We ran PBEsol on In₃Al₃AsPSb₄ in Cm, #8 (remark: doubtful: it includes the strain energy of another functional's geometry) and found that its mixing energy relative to In₃Al₃As₂Sb₄ and In₃Al₃P₂Sb₄ in the Cm structure is 0.195 meV per atom.